First-principles data

- BaSi6ON8 (Imm2), N on O's site: r²SCAN with HSE06 band edges unpaired-electron count n_unp at a net charge of 0 1, unpaired-electron count n_unp at a net charge of -1 0.00
- zircon-type yttrium arsenate (I41/amd), point defect Vac_O: r²SCAN with HSE06 band edges (remark: further charges may be stable) unpaired-electron count n_unp at a net charge of +2 0.00, unpaired-electron count n_unp at a net charge of +1 1, unpaired-electron count n_unp at a net charge of 0 0.00
- Ca(OH)Cl (P63mc), S on Cl's site: r²SCAN with HSE06 band edges (remark: further charges may be stable) unpaired-electron count n_unp at a net charge of +3 0.00, unpaired-electron count n_unp at a net charge of +1 0.00, unpaired-electron count n_unp at a net charge of 0 1, unpaired-electron count n_unp at a net charge of -1 0.00
- AgMg2InSe4 (Cm), point defect Ni_Mg, Wyckoff position 2a (0.23, 0, 0.58): r²SCAN+rVV10 with HSE06 band edges (remark: further charges may be stable) unpaired-electron count n_unp at a net charge of 0 2
- ferroelectric LN (R3c), point defect Sn_Nb: r²SCAN with HSE06 band edges (remark: further charges may be stable) unpaired-electron count n_unp at a net charge of +3 0.00, unpaired-electron count n_unp at a net charge of 0 1, unpaired-electron count n_unp at a net charge of -1 0.00
- alpha-GeTe (R3m), interstitial Al: r²SCAN+rVV10 with HSE06 band edges (remark: further charges may be stable) unpaired-electron count n_unp at a net charge of +3 0.00, unpaired-electron count n_unp at a net charge of +1 0.00, unpaired-electron count n_unp at a net charge of 0 1
- ilmenite-type calcium tin oxide, point defect Vac_Ca: r²SCAN with HSE06 band edges unpaired-electron count n_unp at a net charge of +2 2, unpaired-electron count n_unp at a net charge of +1 1, unpaired-electron count n_unp at a net charge of 0 0.00, unpaired-electron count n_unp at a net charge of -1 1, unpaired-electron count n_unp at a net charge of -2 0.00
- Ca2HfZrO6 (P21/c), point defect Vac_O, 4e (0.35, 0.04, 0.25): r²SCAN with HSE06 band edges (remark: further charges may be stable) unpaired-electron count n_unp at a net charge of +2 0.00, unpaired-electron count n_unp at a net charge of +1 1, unpaired-electron count n_unp at a net charge of 0 0.00
- Na2PdO2 (Immm), point defect H_i: r²SCAN with HSE06 band edges unpaired-electron count n_unp at a net charge of +1 0.00, unpaired-electron count n_unp at a net charge of 0 1, unpaired-electron count n_unp at a net charge of -1 0.00
- Ag2B2SeS3 (C2), N on S's site, site 2b at 0 0.3 0.5: r²SCAN with HSE06 band edges unpaired-electron count n_unp at a net charge of 0 1, unpaired-electron count n_unp at a net charge of -1 0.00
- Ca7NbSi4O17F (Pc), F vacancy: r²SCAN with HSE06 band edges unpaired-electron count n_unp at a net charge of +1 0.00, unpaired-electron count n_unp at a net charge of 0 1
- VO(PO4) (P4/n), O vacancy, site 2c at 0.25 0.25 0.75: r²SCAN+rVV10 with HSE06 band edges (remark: further charges may be stable) unpaired-electron count n_unp at a net charge of +2 0.00, unpaired-electron count n_unp at a net charge of +1 1
- Al11O15N (P1), point defect C_O, Wyckoff position 1a (0.78, 0.74, 0.99): r²SCAN with HSE06 band edges unpaired-electron count n_unp at a net charge of +4 0.00, unpaired-electron count n_unp at a net charge of +2 0.00, unpaired-electron count n_unp at a net charge of +1 1, unpaired-electron count n_unp at a net charge of 0 0.00, unpaired-electron count n_unp at a net charge of -1 1, unpaired-electron count n_unp at a net charge of -2 0.00
- h-boron nitride, point defect B_i: r²SCAN+rVV10 with HSE06 band edges unpaired-electron count n_unp at a net charge of +3 0.00, unpaired-electron count n_unp at a net charge of +1 0.00, unpaired-electron count n_unp at a net charge of 0 1, unpaired-electron count n_unp at a net charge of -2 1
- CuMg2InS4 (I-42m), point defect Vac_Cu: r²SCAN with HSE06 band edges (remark: further charges may be stable) unpaired-electron count n_unp at a net charge of 0 1, unpaired-electron count n_unp at a net charge of -1 0.00
- SrZn2As2 (P-3m1), As vacancy: r²SCAN with HSE06 band edges (remark: further charges may be stable) unpaired-electron count n_unp at a net charge of +1 0.00, unpaired-electron count n_unp at a net charge of -1 0.00, unpaired-electron count n_unp at a net charge of -2 1
- cubic Zn2Ti3O8, point defect Vac_Zn: r²SCAN with HSE06 band edges (remark: further charges may be stable) unpaired-electron count n_unp at a net charge of +2 2, unpaired-electron count n_unp at a net charge of -2 0.00
- AgCu2PS4 (Pmn21), vanadium atom occupying a copper lattice site: r²SCAN with HSE06 band edges unpaired-electron count n_unp at a net charge of +2 2, unpaired-electron count n_unp at a net charge of +1 3, unpaired-electron count n_unp at a net charge of 0 2, unpaired-electron count n_unp at a net charge of -2 0.00, unpaired-electron count n_unp at a net charge of -3 1
- B3 aluminum antimonide, point defect Sn_Sb: r²SCAN+rVV10 with HSE06 band edges (remark: further charges may be stable) unpaired-electron count n_unp at a net charge of 0 1, unpaired-electron count n_unp at a net charge of -1 0.00
- La2GaN3 (C2/c), point defect Zr_La, site (0.24, 0.21, 0.85), multiplicity 8, Wyckoff letter f: r²SCAN with HSE06 band edges (remark: further charges may be stable) unpaired-electron count n_unp at a net charge of +1 0.00, unpaired-electron count n_unp at a net charge of 0 1
- Y3CuSiS7 (P63), point defect Si_Cu: r²SCAN with HSE06 band edges (remark: further charges may be stable) unpaired-electron count n_unp at a net charge of +3 0.00, unpaired-electron count n_unp at a net charge of +2 1, unpaired-electron count n_unp at a net charge of +1 0.00, unpaired-electron count n_unp at a net charge of -1 0.00
- B4 zinc(II) oxide, point defect As_i: r²SCAN with HSE06 band edges (remark: further charges may be stable) unpaired-electron count n_unp at a net charge of +3 0.00, unpaired-electron count n_unp at a net charge of +1 0.00, unpaired-electron count n_unp at a net charge of 0 1
- indium vanadate-III, point defect In_i: r²SCAN with HSE06 band edges unpaired-electron count n_unp at a net charge of +3 0.00, unpaired-electron count n_unp at a net charge of +2 1, unpaired-electron count n_unp at a net charge of +1 0.00, unpaired-electron count n_unp at a net charge of -1 2
- zinc-blende indium(III) phosphide, point defect Cu_In: r²SCAN+rVV10 with HSE06 band edges (remark: further charges may be stable) unpaired-electron count n_unp at a net charge of -1 1, unpaired-electron count n_unp at a net charge of -2 0.00
- GaAlF6 (R-3), point defect Mg_Ga: r²SCAN with HSE06 band edges (remark: further charges may be stable) unpaired-electron count n_unp at a net charge of 0 1, unpaired-electron count n_unp at a net charge of -1 0.00
- CaWO4 (calcium tungsten oxide) (I41/a), point defect Cl_O: r²SCAN with HSE06 band edges (remark: further charges may be stable) unpaired-electron count n_unp at a net charge of +1 0.00, unpaired-electron count n_unp at a net charge of 0 1
- RhGeTe3 (R-3), point defect O_Te: r²SCAN+rVV10 with HSE06 band edges unpaired-electron count n_unp at a net charge of 0 0.00, unpaired-electron count n_unp at a net charge of -1 1
- Ba2SrAs4 (Fdd2), point defect Si_As, 16b site (0.08, 0, 0.01): r²SCAN+rVV10 with HSE06 band edges unpaired-electron count n_unp at a net charge of +1 0.00, unpaired-electron count n_unp at a net charge of 0 1, unpaired-electron count n_unp at a net charge of -1 0.00
- YTa3O9 (P21/m), Y vacancy: r²SCAN with HSE06 band edges (remark: By its imaginary polar vibration the perfect crystal would distort at 0 K, and these numbers are for the undistorted form) unpaired-electron count n_unp at a net charge of +1 2, unpaired-electron count n_unp at a net charge of -3 0.00
- Ga4Sb3As (I-42m), point defect As_Ga: r²SCAN+rVV10 with HSE06 band edges (remark: further charges may be stable) unpaired-electron count n_unp at a net charge of +2 0.00, unpaired-electron count n_unp at a net charge of +1 1, unpaired-electron count n_unp at a net charge of 0 0.00
- KScO2 (R-3m), point defect Vac_O: r²SCAN with HSE06 band edges (remark: further charges may be stable) unpaired-electron count n_unp at a net charge of +2 0.00, unpaired-electron count n_unp at a net charge of +1 1, unpaired-electron count n_unp at a net charge of 0 0.00
- CaSeO4 (calcium selenate) (I41/a), point defect Li_Ca: r²SCAN with HSE06 band edges unpaired-electron count n_unp at a net charge of +1 0.00, unpaired-electron count n_unp at a net charge of 0 1, unpaired-electron count n_unp at a net charge of -1 0.00